tetragonal CsRbCaBr4 (space group I4mm); r²SCAN; directionally averaged hole effective mass (harmonic mean) 2.334 m₀
RbNaMgSe2 (space group I-4m2); mBEEF; directionally averaged hole effective mass (harmonic mean) 1.385 m₀
Ba2Cu2O3 (space group C2/m); rev-vdW-DF2 (remark: doubtful); directionally averaged hole effective mass (harmonic mean) 3.908 m₀
orthorhombic SrPbTi2O6 (space group Pmm2); N12 (remark: doubtful); directionally averaged hole effective mass (harmonic mean) 1.508 m₀
rhombohedral HfTeCl2 (space group R3m); LDA+SOC; directionally averaged hole effective mass (harmonic mean) 0.556 m₀
orthorhombic ScIn2AlN4 (space group Cmmm); optB88-vdW (remark: doubtful); directionally averaged hole effective mass (harmonic mean) 0.605 m₀
rhombohedral NaCa2CsCl6 (space group R3); r²SCAN (remark: doubtful); directionally averaged hole effective mass (harmonic mean) 2.452 m₀
rhombohedral Ba2AuO2F (space group R-3m); r²SCAN (remark: doubtful); directionally averaged hole effective mass (harmonic mean) 4.040 m₀
trigonal CsNaAg2Te2 (space group P-3m1); MS-PBEl; directionally averaged hole effective mass (harmonic mean) 0.144 m₀
cubic LiNbRhTl (space group F-43m); MS1; directionally averaged hole effective mass (harmonic mean) 0.341 m₀
Fr2RbBiH5F (space group I4mm); r²SCAN (remark: doubtful); directionally averaged hole effective mass (harmonic mean) 1.691 m₀
monoclinic Sr4YSc7O16 (space group Pm); HSE (remark: doubtful: the cell isn't fully relaxed); directionally averaged hole effective mass (harmonic mean) 1.922 m₀; E_mix (ref. SrY2O4 and SrSc2O4, both Pnma) 11.35 meV per atom
Ga2S5 (space group C2/m); rVV10; directionally averaged hole effective mass (harmonic mean) 0.974 m₀; Hill shear modulus 14.69 GPa; E_VRH 36.75 GPa; frequency of the highest optical mode at Γ in the computed cell 389.4 cm^-1; VRH Poisson's ratio 0.251
SnPb3S8 (space group R-3); rev-vdW-DF2; directionally averaged hole effective mass (harmonic mean) 0.209 m₀
rhombohedral HgPb3STe3 (space group R3m); r²SCAN; directionally averaged hole effective mass (harmonic mean) 0.253 m₀
hexagonal MoWSe2Te2 (space group P-6m2); GGA-PBEsol; directionally averaged hole effective mass (harmonic mean) 0.907 m₀
CdZn4Te5 (space group R3m); LDA; directionally averaged hole effective mass (harmonic mean) 0.210 m₀
tetragonal BaSnN2 (space group I-42d); r²SCAN; directionally averaged hole effective mass (harmonic mean) 1.361 m₀
monoclinic Mg2Cd2ZnS5 (space group Cm); GGA-PBEsol; directionally averaged hole effective mass (harmonic mean) 0.480 m₀; Hill shear modulus 20.07 GPa; E_VRH 54.38 GPa; frequency of the highest optical mode at Γ in the computed cell 354.7 cm^-1; VRH Poisson's ratio 0.355; aggregate compressional wave velocity VP 4.934 km/s
tetragonal MgHgSi2As4 (space group I-4); WC; directionally averaged hole effective mass (harmonic mean) 0.152 m₀
Mg2HgZnTe4 (space group Pmm2); r²SCAN; directionally averaged hole effective mass (harmonic mean) 0.324 m₀
monoclinic KLaTi2O6 (space group C2/m); LDA (remark: doubtful); directionally averaged hole effective mass (harmonic mean) 2.653 m₀
monoclinic Cd2Si2P3Sb (space group C2); r²SCAN; directionally averaged hole effective mass (harmonic mean) 0.217 m₀
monoclinic Sc2AlN3 (space group P2/m); GGA-PBEsol (remark: doubtful: the gap is so narrow that the bands may be inverted); directionally averaged hole effective mass (harmonic mean) 0.270 m₀
monoclinic GaTaSe4 (space group P2/c); r²SCAN; directionally averaged hole effective mass (harmonic mean) 0.439 m₀; Hill shear modulus 21.48 GPa; E_VRH 53.93 GPa; VRH Poisson's ratio 0.255; aggregate compressional wave velocity VP 3.256 km/s
rhombohedral CsK2Ag3Sb2 (space group R-3m); r²SCAN-L (remark: doubtful); directionally averaged hole effective mass (harmonic mean) 0.579 m₀
orthorhombic Hf2N2Te (space group Immm); WC; directionally averaged hole effective mass (harmonic mean) 0.677 m₀
trigonal AcCuTeO6 (space group P312); GGA-PBEsol (remark: doubtful); directionally averaged hole effective mass (harmonic mean) 4.415 m₀
rhombohedral Mg4ZnSe2Te3 (space group R3m); AM05+U; directionally averaged hole effective mass (harmonic mean) 0.454 m₀
CaZn2WO6 (space group R3); r²SCAN+D3(BJ); directionally averaged hole effective mass (harmonic mean) 1.958 m₀
monoclinic Au2MgSiSe2Te2 (space group C2); GGA-PBEsol; directionally averaged hole effective mass (harmonic mean) 0.596 m₀; Hill shear modulus 11.10 GPa; E_VRH 29.17 GPa; VRH Poisson's ratio 0.314; aggregate compressional wave velocity VP 2.450 km/s
monoclinic HfSe2I2 (space group C2/m); rVV10; directionally averaged hole effective mass (harmonic mean) 1.204 m₀; Hill shear modulus 11.09 GPa; E_VRH 28.36 GPa; VRH Poisson's ratio 0.279